First-principles data

[HSE06+D3(BJ)] triclinic Sn2S3Se (P-1): energy of formation = -0.57 eV/atom
[LDA] MgFeNi2C (P4/mmm), -1.5% uniaxial strain along [100]: net moment = 0.00 μB/atom
[MACE-MPA-0 (machine-learned potential)] CaMg2S3 (Immm): volume = 19.7 Å³/atom
[r2SCAN] tetragonal In2NAs (P-4m2), ε_biax = -2.4% in the (001) plane: density of states within about 0.2 eV of the Fermi level = 0.203 states/eV per atom, mean Fermi velocity = 3.179 10⁵ m/s, energy relative to the unstrained cell = 8.043 meV/atom, mean in-plane stress, positive in tension = -2.418 GPa
[SCAN+rVV10] 2H-NbSe2: density of states within about 0.2 eV of the Fermi level = 0.914 states/eV per atom
[HSE06] TiCoPtGa (I-4m2): bulk modulus = 210 GPa
[r2SCAN] cubic CuZn6 (Fm-3m): calculated band gap = 0.00 eV
[PET-MAD-S 1.6 (machine-learned potential)] rhombohedral Pb4MgS5 (R-3m), at a pressure of 1 GPa: lowest optical phonon at the zone centre (negative if imaginary) = 33.80 cm⁻¹
[PBEsol] tetragonal Sr2SeTe (P4/mmm): energy of formation = -1.87 eV/atom
[r2SCAN] orthorhombic Y3LuZr2P6 (Amm2): calculated band gap = 0.00 eV
[HSE06] cubic Nb4GeSn3 (P-43m): calculated band gap = 0.00 eV
[PBEsol] tetragonal SrAl2Te4 (I422): static permittivity = 12.5